compound; space group; case; theory; remark; result
cubic rubidium hexafluorosilicate; Fm-3m; in the K2SiF6 lattice; HSE06@PBE; -; calculated band gap 10.22 eV
K2CuSb; Cmcm; -1% biaxial strain in the (001) plane; r2SCAN meta-GGA; -; "lattice constant a 10.44 Å; lattice constant b 7.817 Å; lattice constant c 6.301 Å; density 3.402 g/cm³; mean distance to the nearest neighbour 2.995 Å; shortest distance from Sb to its first shell of neighbours 2.497 Å"
rhombohedral beryllium silver oxide BeAg4O6; R-3m; -; DFT (PBE); -; volume 14.8 Å³/atom
ScGaO3; R32; at 16 GPa; DFT (PBE); -; mean electron effective mass 0.50 m_e
tetragonal lead zinc telluride PbZnTe2; P-4m2; -; PBE+D3(BJ); doubtful: the gap is so narrow that the bands may be inverted; mean electron effective mass 0.23 m_e
antimony telluride; -; sheet, +1% in-plane uniaxial strain perpendicular to the shortest lattice vector; DFT (PBE); -; electron affinity 3.90 eV
WMo3S8; Imm2; -; PET-OMat-S+D3(BJ) (machine-learned potential); without LO-TO splitting; highest zone-center phonon frequency 459 cm-1
monoclinic ordered Sn0.125Si0.875; P2_1/m; -; DFT-LDA; -; "shortest distance from Sn to its first shell of neighbours 2.486 Å; longest distance from Sn to its first shell of neighbours 2.679 Å"